Compound; System; Functional; Remark; log10 uptake rate on Ru(0001) minus log10 uptake rate on Si3N4 at 150 °C; log10 uptake rate on Ru(0001) minus log10 uptake rate on Si3N4 at 250 °C; log10 uptake rate on Ru(0001) minus log10 uptake rate on Si3N4 at 350 °C
pristine Ru(0001) compared with an amorphous Si3N4 surface carrying 4.3 NH2 and 4.3 NH groups per nm²; "initial uptake of bis(ethylcyclopentadienyl)ruthenium after the inhibitor 3-hexyne (100 Pa; a full layer wherever it stays), precursor at 10 Pa"; transition-state theory on optB88-vdW//r2SCAN+rVV10 (no better than guessing on published processes); "r2SCAN+rVV10 missed its lab check on sticking probabilities; first steps on ideal surfaces, not a film's selectivity; one patch of a glass that a learned potential made; the slab has a lower form; this approach missed its lab check on selectivity; uptake on Ru(0001) is rough; uptake on Si3N4 is rough"; 3.1; 2.5; 2.1